Computed values

## gas-phase reaction SnCl3(NEtMe) → SnCl3(NHMe) + C2H4
ωB97M-V//PBE0-D3(BJ) results
remark: not checked against measurements
enthalpy of activation, ΔH‡, at T = 298 K for one step: 291.6 kJ/mol
one-step free-energy barrier, ΔG‡, at T = 298 K and p = 1 bar: 290 kJ/mol
one-step free-energy barrier, ΔG‡, at T = 500 K and p = 1 bar: 290 kJ/mol
one-step free-energy barrier, ΔG‡, at T = 700 K and p = 1 bar: 290 kJ/mol

## Cd-doped InAs (F-43m, 6.25% of In sites substituted, 1.1×10²¹ cm⁻³), periodic dopant array, charge state q = 0, cell fixed to the undoped r2SCAN+rVV10 lattice, no SOC
r²SCAN results
remark: not checked against measurements
distance of EF below the VB edge: 0.263 eV
conduction band minimum relative to the Fermi level: 0.408 eV

## untwisted (0°) InSe bilayer with AbbA BccB interlayer registry, stacking sequence read from the bottom up, capital letters denote anions
rev-vdW-DF2 with spin-orbit coupling results
remark: not checked against measurements
average electrostatic potential at the top-layer atoms relative to the bottom-layer atoms: -10.0 mV

## WAlB (tungsten aluminum boride) (Cmcm, orthorhombic)
RPBE + Boltzmann transport results
remark: the same calculation in r2SCAN missed its lab check
ρa(295 K), phonon-limited: 13.2 μΩ-cm
b-axis phonon-limited resistivity at 295 K: 59.6 μΩ-cm
electron-phonon resistivity at 295 K along [001]: 22.3 μΩ-cm
orientationally averaged phonon-limited resistivity at 295 K: 21.8 μΩ-cm

## Gd-doped layered hexagonal Al₀.₇₅Sc₀.₂₅N (12.5% of cation sites, layers held flat), cell and ions relaxed to zero stress, single Al₃₀Sc₁₂Gd₆N₄₈ SQS cell
HSE06 on r2SCAN+rVV10 geometries results
remark: not checked against measurements
energy relative to the wurtzite-type (B4) structure: 133.0 meV per formula unit

## one Ca atom on free-standing graphene with a divacancy
RPBE on r2SCAN+rVV10 geometries results
remark: not checked against measurements
through-plane migration barrier across the sheet from the landing site: 3.51 eV

## gaseous Rh(MeCp)(SiH3)2
ωB97X-D3(BJ) results
dipole moment μ: 4.29 D

## Al3Hf (I4/mmm), interstitial C, D022 structure
r²SCAN results
defect relaxation volume (256-site supercell): 7.6 Å3
distance from the point-defect atom to the closest aluminum atom: 2.00 Å
net atomic charge of the C defect atom from Bader analysis: -3.04 e

## amorphous AlF3, reaction Al(C2H5)2* + F* + Zn(C2H5)2(g) → Al(C2H5)3* + ZnF(C2H5)(g) at a top Al atom (originally bonded to 5 F), 1.39 nm² cell
ωB97M-V//r2SCAN+rVV10 results
remark: not checked against measurements; a state may be metastable; one site of one small amorphous model
energy change on ligand uptake: 1.85 eV

## Pd-Bi compound PdBi (P6₃/mmc, hexagonal), geometry optimized at the r²SCAN level
GGA-PBEsol results
G/A (ballistic) across (0001): 0.714 ×10¹⁵ S/m²
G/A (ballistic) across (101̄0): 0.751 ×10¹⁵ S/m²
G/A (ballistic) across (112̄0): 0.775 ×10¹⁵ S/m²
G/A (ballistic) across (101̄1): 0.731 ×10¹⁵ S/m²

## clean p(2×2)-reconstructed Si₀.₅Ge₀.₅(100) surface with asymmetric dimers, reaction Si2H6 → SiH3* + SiH3*, 1.22 nm² supercell, gas pressure 10 Pa
transition-state theory on rev-vdW-DF2//r2SCAN+rVV10 results
remark: this method missed its lab check on sticking probabilities; a lower path may exist; one random arrangement of the alloy; with estimated vibrations
log10 k_fwd (k_fwd in s⁻¹, adsorbed reactant) at 250 °C: 4.5

## SrCu₂Ge₂ (strontium copper germanide) (I4/mmm, tetragonal), geometry optimized at the r²SCAN level
HSE06 + Boltzmann transport with a constant relaxation time results
remark: the same calculation in r2SCAN missed its lab check on Hall coefficients for a constant mean free path
295 K ordinary Hall coeff. (low field, B along a, − for electrons, + for holes): 1.18 ×10⁻¹⁰ m³/C
ordinary Hall resistivity per unit field ρH/B at 295 K for weak B along c (negative for electron-like conduction): -0.179 ×10⁻¹⁰ m³/C
directionally averaged low-field Hall coefficient R0 at T = 295 K: 0.725 ×10⁻¹⁰ m³/C

## ordered Hf₀.₅Zr₀.₅O₂ (Cmmm, orthorhombic), Mgᵢ center
r²SCAN results
QTAIM charge of the Mg atom with the defect in the +2 charge state: 1.73 e

## zinc-blende boron nitride, Ni_B center, lowest-energy configuration for each charge state
HSE06 results
remark: not checked against measurements
change in charged-state formation energy at EF = VBM, q = +1, hydrostatic ΔV/V = -1.5%: 307 meV
change in charged-state formation energy at EF = VBM, q = +1, hydrostatic ΔV/V = +1.5%: -299 meV
ΔEf at -2% biaxial strain in the (001) plane, lowest-energy defect orientation, q = +1, EF = E_VBM: 653 meV
ΔEf at +2% biaxial strain in the (001) plane, lowest-energy defect orientation, q = +1, EF = E_VBM: -590 meV
formation energy at -1% strain under [110] uniaxial stress relative to the unstrained crystal, charge state +1, energetically most favourable orientation, Fermi level at the valence band maximum: 152 meV
formation energy at +1% strain under [110] uniaxial stress relative to the unstrained crystal, charge state +1, energetically most favourable orientation, Fermi level at the valence band maximum: -144 meV

## reaction Mo(PhEt)* + O* → Mo(cyclo[C(CHCH3)CHCHCHCHCH])* + OH* on Mo(111), PhEt: ethylbenzene
RPBE//rev-vdW-DF2 results
remark: this method puts whole depositions too far uphill
ΔE_rxn (species adsorbed separately): 0.36 eV

## Al (aluminum) (Fm3̄m, cubic), V solute substituting for Al at the edge dislocation with Burgers vector 1/2⟨110⟩, Burgers vector b = 1/2⟨110⟩, ξ = ⟨112⟩, glide on (111), linear defect density of 1 per 9.8 Å
RPBE on PBEsol geometries results
remark: the same calculation in r2SCAN missed its lab check; only the best place tried, as it's hardly bound or is repelled
dislocation binding energy Eb (Eb > 0 means attraction): 0.00 eV

## free-standing α-Ga₂O₃ in the corundum structure (R3̄c, (112̄0) slab, thickness = 3 cation layers), Miller indices referred to a 5.0 × 5.0 × 13.4 Å cell, clean surface
r2SCAN+rVV10 results
remark: not checked against measurements; it may have no barrier to the lower form; only metastable
average nearest-neighbour bond length in cation plane 1 counted inwards from the surface (mean of upper and lower faces): 1.938 Å
average nearest-neighbour bond length in cation plane 2 counted inwards from the surface (mean of upper and lower faces): 1.975 Å

## Si(100)-(2×1), with one F on each dimer atom, one impact of a neutral 15 eV Ar atom, incident along the normal, aimed at a point 0.1 Å from the highest Si atom, on a line that passes 0.59 Å from F 1.5 Å above the top and 0.10 Å from Si at the top, slab at 0 K
r2SCAN molecular dynamics results
remark: not checked against measurements; one trajectory, not a mean
kinetic energy of the scattered Ar: 0.73 eV
final-to-initial energy ratio of scattered Ar: 4.9 %
outgoing angle of the reflected argon atom with respect to the surface normal: 15 deg
angular deflection of the scattered argon from its initial direction: 165 deg

## two-atom system of uncharged O and Ar in free space, classical trajectories on the repulsive branch of the lowest potential curve found, at the stated c.m. energy
scalar-relativistic LDA results
remark: not checked against measurements
transport cross section at 100 eV: 2.03 Å²
transport cross section at 300 eV: 1.21 Å²
transport cross section at 1000 eV: 0.525 Å²
transport cross section at 3000 eV: 0.208 Å²

## beta-silicon nitride, Ti_Si–Hᵢ center, charge -1, Cs symmetry, local vibrational mode: the 5th highest of 8, mostly of atoms other than the defect's H
r²SCAN results
remark: may lie within the host's longitudinal optical band
fraction of the mode's kinetic energy on an N atom 2.06 Å from the defect's H (larger fraction of 2 such atoms): 0.29
mode kinetic energy fraction on N at 2.06 Å from the defect H atom (lower value of 2 such neighbors): 0.29
fraction of the mode's kinetic energy on a Si atom 1.78 Å from the defect's H atom (larger fraction of 2 such atoms): 0.04
proportion of the vibrational mode's kinetic energy localised on the hydrogen of the defect: 0.03
mode KE fraction on one Si at 1.78 Å from defect H (lower of 2 values): 0.03

## hydrogenated amorphous silicon nitride (SiN:H) with 20% H (modelled as Si44N62H26), reaction Si-H + H2S → Si-SH + H2 of one molecule with one Si-H bond, at one 1.48 Å bond picked as typical, with the attacked Si bonded to 1 H and 3 N, and the leaving H to 1 Si
r2SCAN+rVV10 results
remark: this method missed its lab check on reaction energies; the glass is a bond-switching model
Gibbs free energy of reaction at 25 °C with the byproduct released to the gas phase and each gas at 1 bar: -0.11 eV
Gibbs free energy of reaction at 400 °C with the byproduct released to the gas phase and each gas at 1 bar: 0.02 eV
Gibbs free energy of reaction at 900 °C with the byproduct released to the gas phase and each gas at 1 bar: 0.15 eV

## gas-phase reaction Si(allyl)(OMe)3 → Si(OMe)3 + allyl
PBE0-D3(BJ) results
shortest Si-C distance to the leaving group in the reactant geometry: 1.864 Å
upper end of the range of Si–C distances to the leaving ligand in the optimized reactant structure: 3.747 Å
Wiberg-Mayer bond order to the leaving group (total): 0.81
reciprocal of the compliance constant of the bond that breaks: 287 N/m
q_Bader(LG), reactant (LG = leaving group): -0.70 e
unrelaxed electronic dissociation energy: 401 kJ/mol

## dissociation of PH⁺ in vacuum into a neutral phosphorus atom and a singly charged hydrogen cation
ωB97M-V//ωB97X-D3(BJ) results
remark: not checked against measurements
dissociation energy at 0 K: 6.59 eV

## cyclopentadienyl formation on Rh(111) via cyclo[CH(O)CHCHCHCH]* → C5H5* + O*
RPBE//rev-vdW-DF2 results
transition-state energy relative to the adsorbed reactant: 0.66 eV